First-principles data

r2SCAN run on NiRu9 (P-6m2) finished: average volume per atom = 13 Å^3/atom
HSE06 run on ZnPd3O6 (Cmmm), -0.5% uniaxial strain along [010] finished: average volume per atom = 11 Å^3/atom